Calculated properties

We ran MACE-MPA-0 (machine-learned potential) on C1 Mn2 Zn1 (R3m) and found that its modulus of rigidity (Hill average) is 76.82 GPa, its Young's modulus E in the Hill approximation is 188.6 GPa, its stiffness matrix element C11 is 223.9 GPa, its stiffness matrix element C12 is 69.91 GPa, its stiffness matrix element C13 is 65.06 GPa and its stiffness matrix element C33 is 194.4 GPa.
We ran r2SCAN on the (010) surface of SnSi8C (Cm) (3.7 Å film) and found that its mean distance to the closest neighbouring atom is 2.114 angstrom, its vertical distance between the film's topmost and bottommost nuclei is 2.815 angstrom and its minimum interatomic distance is 1.767 angstrom.